DFT results

Task: estimate the Boltzmann equation in r2SCAN+U result for orthorhombic BaCuO2 (Cmcm, #63) (remark: without scattering by spins).
Answer: κL,max/κL,min at 300 K from the r²SCAN+U phonon BTE 1.92, lowest directional κL at 300 K (r2SCAN+U, phonon BTE) 4.12 W/m-K and r2SCAN+U direction-averaged lattice thermal conductivity κL at 300 K 5.60 W/m-K

Q: What does QSGW with the vertex give for cubic MoSCl (F-43m, #216)?
A: The Eg (QSGW with vertex corrections) is 2.00 eV and the lowest direct QP bandgap (QSGW incl. vertex correction) is 2.00 eV.